At the PBEsol level, low-cristobalite AlO₄P (110) in No. 20 (5.1 Å thick film) shows a specific surface energy of 0.56 J/m^2.